GaMn$_2$N (P6$_3$/mmc), double counting: following, bands: r2scan, kelvin: 600 by r2SCAN+DMFT at 600 K -> relative DMFT spectral weight of the magnetic ions at the poorer gap edge (taken as 0 for no gap or a gap set by a wide band) 0.00 %
Fe$_4$MoTa (F$\bar{4}$3m), double counting: fixed, bands: pbesol, kelvin: 600 by PBEsol+DMFT at 600 K with a fixed double counting -> relative DMFT spectral weight of the magnetic ions at the poorer gap edge (taken as 0 for no gap or a gap set by a wide band) 0.00 %
BaKMoNbO$_6$ (I4$_1$22), j: 0.1, double counting: following, bands: r2scan, kelvin: 600 by r2SCAN+DMFT at 600 K with J = 0.1 eV -> relative DMFT spectral weight of the magnetic ions at the poorer gap edge (taken as 0 for no gap or a gap set by a wide band) 0.00 %
Fe$_3$MnV$_4$ (P4/mmm) by r2SCAN+DMFT at 600 K with a fixed double counting -> relative DMFT spectral weight of the magnetic ions at the poorer gap edge (taken as 0 for no gap or a gap set by a wide band) 0.00 %
B$_4$MnMo$_2$ (Immm), double counting: fixed, bands: r2scan, kelvin: 600 by r2SCAN+DMFT at 600 K with a fixed double counting -> relative DMFT spectral weight of the magnetic ions at the poorer gap edge (taken as 0 for no gap or a gap set by a wide band) 0.00 %
CrPtRh$_2$ (P4/mmm), double counting: fixed, bands: r2scan, kelvin: 600 by r2SCAN+DMFT at 600 K with a fixed double counting -> relative DMFT spectral weight of the magnetic ions at the poorer gap edge (taken as 0 for no gap or a gap set by a wide band) 0.00 %
Ba2MoTcO6 (Fm-3m), double counting: following, bands: r2scan, kelvin: 600 by r2SCAN+DMFT at 600 K -> relative DMFT spectral weight of the magnetic ions at the poorer gap edge (taken as 0 for no gap or a gap set by a wide band) 0.00 %
Fe$_4$MnN$_5$ (I$\bar{4}$), double counting: following, bands: r2scan, kelvin: 600 by r2SCAN+DMFT at 600 K -> relative DMFT spectral weight of the magnetic ions at the poorer gap edge (taken as 0 for no gap or a gap set by a wide band) 0.00 %
Fe$_6$Sn (R$\bar{3}$m), double counting: fixed, bands: pbesol, kelvin: 600 by PBEsol+DMFT at 600 K with a fixed double counting -> relative DMFT spectral weight of the magnetic ions at the poorer gap edge (taken as 0 for no gap or a gap set by a wide band) 0.00 %, mean persistent Fe moment (DMFT) 1.89 μB
Mg6CoRu3 (R32), double counting: fixed, bands: pbesol, kelvin: 600 by PBEsol+DMFT at 600 K with a fixed double counting -> relative DMFT spectral weight of the magnetic ions at the poorer gap edge (taken as 0 for no gap or a gap set by a wide band) 0.00 %
Ti4Cr2Sn2Ge3 (Ibam), double counting: fixed, bands: pbesol, kelvin: 600 by PBEsol+DMFT at 600 K with a fixed double counting -> relative DMFT spectral weight of the magnetic ions at the poorer gap edge (taken as 0 for no gap or a gap set by a wide band) 0.00 %
3R-niobium diselenide, double counting: fixed, kelvin: 600 by r2SCAN+DMFT at 600 K with a fixed double counting -> relative DMFT spectral weight of the magnetic ions at the poorer gap edge (taken as 0 for no gap or a gap set by a wide band) 0.00 %